Calculated properties

Crystal & Symmetry & System & Functional & Remark & Result & expt. \\
\hline
trigonal YOF & - & $\mathrm{W_{i}}$ center & DD-RSH-CAM & a lower state may be missing; spin-orbit coupling matters here, and is left out; less sure for a partly filled d or f shell; the host's gap may be too wide; this method missed its lab check & transition level above valence band (+2/+1) 5.83 eV; transition level below conduction band (+2/+1) 2.69 eV; transition level above valence band (+1/0) 6.93 eV; transition level below conduction band (+1/0) 1.59 eV & - \\
β-Si$_3$N$_4$ & - & nearest-neighbor $\mathrm{C_{Si}}$–$\mathrm{H_{i}}$ pair, global-minimum configuration found for each charge state & DD-r²SCAN & not checked against measurements & transition level above valence band (+1/-1) 3.40 eV; pressure coefficient of the transition level's height above the valence band (+1/-1) 0 meV/GPa; pressure coefficient of the transition level's depth below the conduction band (+1/-1) 14 meV/GPa & - \\
BN & F-43m & interstitial Cr & hybrid DFT (HSE06) & a lower state may be missing; less sure for a partly filled d or f shell; a charge may not be stable; the host's gap may be too narrow; this method missed its lab check & transition level above valence band (+3/+2) 0.10 eV; transition level below conduction band (+3/+2) 5.69 eV; transition level above valence band (0/-2) 5.70 eV; transition level below conduction band (0/-2) 0.09 eV & - \\
alpha-quartz SiO$_2$ & - & $\mathrm{Ir_{Si}}$ center, net magnetization 0 μB (q = +1), 1 μB (q = 0), metastable geometry for q = 0 & HISS & this method missed its lab check & transition level above valence band (+1/0) 2.95 eV; transition level below conduction band (+1/0) 6.03 eV & - \\
3C-SiC & F$\bar{4}$3m & $\mathrm{H_{i}}$ center & DD-RSH-CAM & this method missed its lab check & transition level above valence band (+1/-1) 1.88 eV; transition level below conduction band (+1/-1) 0.56 eV & - \\
β-Ga$_2$O$_3$ & - & nearest-neighbor $\mathrm{Cl_{O}}$–$\mathrm{N_{O}}$ pair, global-minimum configuration found for each charge state & hybrid DFT (HSE06) & its two charges lie on unlike sites or axes; not checked against measurements & transition level above valence band (+1/0) 1.85 eV; pressure coefficient of the transition level's height above the valence band (+1/0) 3 meV/GPa; pressure coefficient of the transition level's depth below the conduction band (+1/0) 43 meV/GPa & - \\
rhombohedral MoS$_2$ & - & $\mathrm{P_{i}}$ center & G0W0 from r²SCAN + r²SCAN+rVV10 relaxation energies & a lower state may be missing; not converged with the cell's size; not checked against measurements & transition level above valence band (0/-1) 0.17 eV & - \\
Ge & - & $\mathrm{N_{Ge}}$ center, net magnetization 1 μB (q = 0), 0 μB (q = -1), metastable geometry for q = 0 & hybrid DFT (HSE06) & - & transition level above valence band (0/-1) 0.36 eV; transition level below conduction band (0/-1) 0.43 eV & - \\
tetragonal HfO$_2$ & P4$_2$/nmc & $\mathrm{Ti_{i}}$ center & r²SCAN with HSE06 band edges & a lower state may be missing; less sure for a partly filled d or f shell; the host's gap may be too narrow & transition level above valence band (+2/+1) 4.33 eV; transition level below conduction band (+2/+1) 2.04 eV; transition level above valence band (+1/0) 4.57 eV; transition level below conduction band (+1/0) 1.79 eV & - \\
substitutional B on the S site in freestanding 1T-HfS$_2$ monolayer & - & - & hybrid DFT (HSE06) & such values missed their lab check & transition level above valence band (+2/+1) 0.77 eV; transition level below conduction band (+2/+1) 1.41 eV; transition level relative to the vacuum level (+2/+1) -6.29 eV & - \\
Cr_W–H_ad complex in free-standing monolayer 2H-WSe$_2$ & - & - & hybrid DFT (HSE06) & the same atoms are lower as another defect; such values missed their lab check & transition level above valence band (-1/-2) 2.36 eV; transition level below conduction band (-1/-2) -0.29 eV; transition level relative to the vacuum level (-1/-2) -3.11 eV & - \\
an extra Ru atom in organosilicate glass (SiCOH) with two methyl groups to three Si & - & mean over cells' lowest sites & DFT (r2SCAN) & not checked against measurements; the glass is a bond-switching model & transition level above valence band (+2/+1) 0.99 eV; transition level above valence band (+1/0) 2.43 eV; transition level above valence band (0/-1) 4.80 eV & - \\
interstitial B inside the layer in free-standing monolayer 2H-WS2 & - & - & rev-vdW-DF2 & the same atoms are lower as another defect; such values missed their lab check & transition level above valence band (0/-1) 1.39 eV; transition level below conduction band (0/-1) 0.47 eV; transition level relative to the vacuum level (0/-1) -4.54 eV & - \\
alpha-Al$_2$O$_3$ & R$\bar{3}$c & $\mathrm{Ir_{i}}$ center, net magnetization 0 μB (q = +1), 1 μB (q = 0) & DFT (r2SCAN) & one charge is never the lowest (negative U); this method missed its lab check & transition level above valence band (+1/0) 4.61 eV; transition level below conduction band (+1/0) 2.54 eV & - \\
AlSb & - & $\mathrm{H_{Sb}}$ center & hybrid DFT (HSE06) & spin-orbit coupling matters here, and is left out & transition level above valence band (+2/0) 0.49 eV; transition level below conduction band (+2/0) 1.27 eV; transition level above valence band (0/-2) 0.96 eV; transition level below conduction band (0/-2) 0.79 eV & - \\
monoclinic B$_4$C & Cm & $\mathrm{W_{i}}$ center & G0W0 from r²SCAN + r²SCAN relaxation energies & a lower state may be missing; spin-orbit coupling matters here, and is left out; less sure for a partly filled d or f shell; a charge may not be stable; the host's gap may be too narrow; not converged with the cell's size; not checked against measurements & transition level above valence band (+2/+1) 1.59 eV; transition level above valence band (+1/0) 1.70 eV; transition level above valence band (-2/-3) 3.88 eV & - \\
cristobalite-like GeSe$_2$ & I$\bar{4}$2d & $\mathrm{Mo_{Ge}}$ center & DD-RSH-CAM & less sure for a partly filled d or f shell & transition level above valence band (+1/0) 0.82 eV; transition level below conduction band (+1/0) 2.05 eV; transition level above valence band (0/-1) 1.91 eV; transition level below conduction band (0/-1) 0.96 eV; transition level above valence band (-1/-2) 2.20 eV; transition level below conduction band (-1/-2) 0.67 eV & - \\
LiNbO3-type TaLiO$_3$ & - & $\mathrm{N_{O}}$ center & DD-RSH-CAM & this method missed its lab check & transition level above valence band (+4/-1) 3.09 eV; transition level below conduction band (+4/-1) 3.53 eV & - \\
tetragonal HfSiO$_4$ & I4$_1$/amd & $\mathrm{W_{i}}$ center & DD-RSH-CAM & a lower state may be missing; spin-orbit coupling matters here, and is left out; less sure for a partly filled d or f shell; an unsure finite-size correction; this method missed its lab check & transition level above valence band (+6/+5) 2.33 eV; transition level below conduction band (+6/+5) 6.53 eV & - \\
Si & - & $\mathrm{Tl_{Si}}$ center, global-minimum configuration found for each charge state & DD-r²SCAN & - & transition level above valence band (0/-1) 0.21 eV; pressure coefficient of the transition level's height above the valence band (0/-1) -3 meV/GPa; pressure coefficient of the transition level's depth below the conduction band (0/-1) -14 meV/GPa & Si (Fd-3m): defect level above the valence band = 260 meV (for Tl, acceptor, substitutional) \\
α-SnO & P4/nmm & interstitial Si & hybrid DFT (HSE06) & an unsure finite-size correction; a lower state may be missing; a less sure level; this method missed its lab check & transition level above valence band (+1/0) 0.32 eV; transition level below conduction band (+1/0) 0.03 eV & - \\
monoclinic ZnGaInO$_4$ & P2/m & $\mathrm{Re_{Ga}}$ center, no cation disorder, lowest-energy defect geometry at each charge & DFT (r2SCAN) & not checked against measurements & transition level above valence band (+3/+2) 0.43 eV; pressure coefficient of the transition level's height above the valence band (+3/+2) -31 meV/GPa; pressure coefficient of the transition level's depth below the conduction band (+3/+2) 51 meV/GPa & - \\
monoclinic ZrO$_2$ & P2$_1$/c & $\mathrm{Co_{Zr}}$ center, net magnetization 5 μB (q = 0), 4 μB (q = -1) & DD-r²SCAN & - & transition level above valence band (0/-1) 1.34 eV; transition level below conduction band (0/-1) 4.67 eV & - \\
an adatom of S on free-standing monolayer SnS (puckered) & - & - & hybrid DFT (HSE06) & one charge is never the lowest in HSE06 (negative U); such values missed their lab check & transition level above valence band (0/-1) 1.86 eV; transition level below conduction band (0/-1) 0.37 eV; transition level relative to the vacuum level (0/-1) -3.35 eV; transition level above valence band (-1/-2) 1.77 eV; transition level below conduction band (-1/-2) 0.46 eV; transition level relative to the vacuum level (-1/-2) -3.44 eV & - \\
cubic BAs & F-43m & W on B's site & r²SCAN with HSE06 band edges & spin-orbit coupling matters here, and is left out; less sure for a partly filled d or f shell; a charge may not be stable & transition level above valence band (-1/-2) 1.82 eV; transition level below conduction band (-1/-2) 0.01 eV & - \\
iron atom replacing molybdenum in a free-standing 2H-MoTe$_2$ monolayer & - & - & hybrid DFT (HSE06) & such values missed their lab check & transition level above valence band (0/-1) 0.88 eV; transition level below conduction band (0/-1) 0.69 eV; transition level relative to the vacuum level (0/-1) -4.34 eV & - \\
α-AlF$_3$ & R$\bar{3}$c & $\mathrm{Si_{F}}$ center & r²SCAN with HSE06 band edges & the host's gap may be too narrow & transition level above valence band (+1/0) 7.02 eV; transition level below conduction band (+1/0) 3.49 eV; transition level above valence band (0/-1) 8.42 eV; transition level below conduction band (0/-1) 2.09 eV; transition level above valence band (-1/-2) 9.45 eV; transition level below conduction band (-1/-2) 1.07 eV & - \\
zinc-blende ZnS & - & $\mathrm{Sn_{Zn}}$ center, net magnetization 1 μB (q = +1), 0 μB (q = 0) & HISS & this method missed its lab check & transition level above valence band (+1/0) 2.16 eV; transition level below conduction band (+1/0) 1.76 eV & - \\
vanadium on Zr's site in free-standing monolayer 1T-ZrS2 & - & - & hybrid DFT (HSE06) & one charge is never the lowest in HSE06 (negative U); such values missed their lab check & transition level above valence band (+2/+1) 0.27 eV; transition level below conduction band (+2/+1) 1.78 eV; transition level relative to the vacuum level (+2/+1) -6.84 eV; transition level above valence band (+1/0) 0.18 eV; transition level below conduction band (+1/0) 1.88 eV; transition level relative to the vacuum level (+1/0) -6.93 eV & - \\
monoclinic ordered Hf$_{0.5}$Zr$_{0.5}$O$_2$ & P2$_1$ & $\mathrm{C_{i}}$ center, ordered phase of the alloy & DD-RSH-CAM & a lower state may be missing; a charge may not be stable; this method missed its lab check & transition level above valence band (+2/+1) 4.09 eV; transition level below conduction band (+2/+1) 2.65 eV; transition level above valence band (+1/0) 4.15 eV; transition level below conduction band (+1/0) 2.59 eV; transition level above valence band (0/-1) 4.24 eV; transition level below conduction band (0/-1) 2.50 eV & - \\
rhombohedral Sb$_2$Te$_3$ & R$\bar{3}$m & $\mathrm{Ge_{Sb}}$ center & DD-RSH-CAM + a hydrogenic model with r²SCAN's band mass & an unsure finite-size correction; spin-orbit coupling matters here, and is left out; this method missed its lab check & transition level above valence band (0/-1) 0.00 eV; transition level below conduction band (0/-1) 0.28 eV & - \\
wurtzite BeO & P63mc & interstitial F & DD-RSH-CAM & a lower state may be missing; the host's gap may be too wide; this method missed its lab check & transition level above valence band (+1/-1) 4.75 eV; transition level below conduction band (+1/-1) 6.92 eV & - \\